{"compound": "half-Heusler TiRhSb", "method": "TASK", "calculated widest gap in the density of states around EF [eV]": 1.010, "calculated E_LUMO − E_HOMO [eV]": 1.010}
{"compound": "Ga2Se2Te", "space_group": "#109", "method": "DFT-LDA", "calculated widest gap in the density of states around EF [eV]": 1.523, "calculated E_LUMO − E_HOMO [eV]": 1.523}
{"compound": "RbAuS2O8", "space_group": "P-1", "method": "HSE06 hybrid DFT", "calculated widest gap in the density of states around EF [eV]": 3.654, "calculated E_LUMO − E_HOMO [eV]": 3.654}
{"compound": "palladium tin selenide (PdSnSe4)", "system": "Cu substitutional on Pd in a sheet, 1 in 6", "method": "HSE06 hybrid DFT", "calculated widest gap in the density of states around EF [eV]": 0.569, "calculated E_LUMO − E_HOMO [eV]": 0.569, "total magnetic moment per cell [μB]": 1, "largest on-site spin moment [μB]": 0.167}